Within DFT (PBEsol), tetragonal H2 Sr2 Te1 in I4/mmm, tetragonal is found to have a calculated Eg (direct) of 1.781 eV.
hexagonal Al1 C3 Ti2 W2 in P-6m2, hexagonal was studied in DFT (PBEsol), where its B0 equals 221 GPa.
A (001) slab of rocksalt AgBr in Fm-3m, cubic (14.2 Å thick) was studied in DFT (PBEsol), where its conduction band minimum below the vacuum level equals 4.60 eV. When AgBr (Fm-3m) is measured, the electron affinity is 3.5 eV.
Within PET-OMat-S (machine-learned potential), the neutral V_{Ag} defect in monoclinic Ag1 Au1 Ca4 N2 in Pm, monoclinic (pure-element reservoirs, 32-atom supercell) is found to have a defect formation energy of 0.25 eV.